Calculated properties

When the (100) surface plane of orthorhombic Fe₃Ni₂ [Pmna] (d_slab = 8.0 Å) is calculated with MEAM (force field), the γ_surf is 2.07 J/m^2.
We ran hybrid DFT (HSE06) on the (110) surface plane of monoclinic AuAg₆Zn₂ [C2/m] (d_slab = 11.4 Å) (remark: doubtful: it includes the strain energy of another functional's geometry) and found that its γ_surf is 0.93 J/m^2.
When the (100) surface plane of monoclinic Al₃PAs₂ [C2] (d_slab = 11.9 Å) is calculated with optPBE-vdW (remark: doubtful: it includes the strain energy of another functional's geometry), the γ_surf is 0.95 J/m^2.
We ran DFT (r2SCAN) on Bi substituting for Ge (site 4 of 9) in SnGe9Si2 [Cm] (1 in 27) and found that its lattice parameter a is 13.46 angstrom, its b-axis length is 4.079 angstrom, its cell length c is 11.49 angstrom, its average bond length at the dopant site (4 nearest neighbors) is 2.705 angstrom and its ΔV/V (per-atom volumes) is 2.378 %.
When substitutional Sn on the Bi site in rhombohedral LaBiAl₂O₆ [R3] (site fraction 1/4) is calculated with SevenNet-l3i5 (machine-learned potential), the substitution energy E_sub is 0.44 eV.
When a neutral Rh vacancy in rhombohedral Ca₂RhZn₃ [R-3m] (simulation box of 24 atoms) is calculated with HSE12, the DOS near EF (about ±0.4 eV) is 0.369 states/eV per atom.
We ran PET-MAD-S 1.6 (machine-learned potential) on substitutional Sn on the Se site in 1T-TiSe₂ (site fraction 1/18) (remark: doubtful: it includes the strain energy of another functional's geometry) and found that its substitution energy E_sub is 2.57 eV.
We ran DFT (r2SCAN) on a neutral Ti vacancy (site 3 of 3) in orthorhombic Ti₅Te [Cmmm] (simulation box of 36 atoms) and found that its DOS near EF (about ±0.4 eV) is 1.181 states/eV per atom.
We ran DFT-PBEsol on orthorhombic BaAu₂SiSe₄ [I222] and found that its mean atomic volume is 26.3 Å³/atom.
We ran DFT-PBEsol on a neutral P-on-Al antisite (site 4 of 4) in trigonal Al₄N₃P [P3m1] (relative to the pure elements, supercell of 32 atoms) and found that its formation enthalpy is 0.32 eV.
When the (10-10) surface plane of hexagonal La₃RhNi₂Sn₃ [P-62m] (d_slab = 12.8 Å) is calculated with DFT (r2SCAN), the average nearest-neighbor distance is 2.789 angstrom, the film thickness t from the outermost nuclear positions is 11.46 angstrom and the shortest nearest-neighbor distance is 2.630 angstrom.
We ran r2SCAN+SOC on the (100) surface plane of tetragonal Ta₃Ge₂ [P4/mbm] (d_slab = 10.2 Å) and found that its γ_surf is 2.14 J/m^2.
We ran DFT (r2SCAN) on substitutional Sr on the Y site in tetragonal LaYAgZn [P4mm] (site fraction 1/8) and found that its substitution energy E_sub is 0.56 eV.
We ran hybrid DFT (HSE06) on a (010)-cut slab of Y₂GeAs (≈11-Å-thick layer with the outermost Y substituted by Lu, indices in the ordered crystal's lattice basis) and found that its theoretical band gap is 0.00 eV.
We ran DFT (r2SCAN) on SrAuSi [P3m1] and found that its DOS near EF (about ±0.4 eV) is 0.511 states/eV per atom.
We ran rVV10 on Ge substituting for O (2-fold site) in CuSiO3 [Pmma] (1 in 24) (remark: not the ground state; doubtful: the moment doesn't fit the electron count, so bands are partly filled on this k-mesh) and found that its net magnetic moment of the simulation cell (spin only) is 7.318 Bohr magnetons and its largest single-site spin moment (m_max) is 0.647 Bohr magnetons.